Calculated properties

Formula	Space group	Functional	Result
Na3InCr2Se6	#12	r²SCAN	me* at 4° from [101] 0.97 mₑ; electron effective mass along b 2.0 mₑ; me* at 9° from [10−1] 2.6 mₑ
Cs2SrCeSe4	#10	r²SCAN+rVV10	electron effective mass along b 9.9 mₑ
Li2MgHfS4	#119	r²SCAN	electron mass m* in the basal (ab) plane 0.25 mₑ; effective mass of electrons along the crystallographic c axis 11 mₑ
CaB2Se6	#64	r²SCAN+rVV10	effective mass of electrons along the crystallographic c axis 0.97 mₑ; electron effective mass along a 1.3 mₑ; electron effective mass along b 1.6 mₑ